Within PET-OMat-S+D3(BJ) (machine-learned potential), neutral V_Zr (site 3 of 3) in Zr3HfS4Se4 (space group P1) (24-atom cell, from the pure elements) is found to have a formation energy E_f of 6.61 eV.

Neutral I_Cl in NbCl2I2 (space group Immm) (40-atom cell, from the pure elements) was studied in r²SCAN+D3(BJ), where its formation energy E_f equals 1.15 eV.

Within HSE06, a neutral B interstitial in ZrCrB (space group P4/nmm) (24-atom cell, from the pure elements) (remark: doubtful: it includes the strain energy of another functional's geometry) is found to have a formation energy E_f of 0.86 eV.

Within PBEsol, neutral Ga_Zr (11-fold site) in Ga2Zr5Sb (space group Fmmm) (32-atom cell, from the pure elements) is found to have a formation energy E_f of 0.99 eV.

Within PBEsol+D3, neutral V_Ga (site 4 of 4) in AlGa4BP6 (space group P3m1) (48-atom cell, from the pure elements) (remark: doubtful: it includes the strain energy of another functional's geometry) is found to have a formation energy E_f of 3.92 eV.

Within HSE06+D3(BJ), a neutral Te vacancy (site 1 of 4) in In8Te4Se3S (space group Pm) (32-atom cell, from the pure elements) (remark: doubtful: it includes the strain energy of another functional's geometry) is found to have a formation energy E_f of 2.46 eV.

Neutral V_Na (8-fold site) in Ba6Na16N (space group Im-3m) (46-atom cell, from the pure elements) was studied in HSE06 (remark: doubtful: it includes the strain energy of another functional's geometry), where its formation energy E_f equals 0.42 eV.

Within HSE06, neutral V_Hf (site 3 of 5) in ZrHf5N4O6 (space group Cm) (32-atom cell, from the pure elements) (remark: doubtful: it includes the strain energy of another functional's geometry) is found to have a formation energy E_f of 14.44 eV.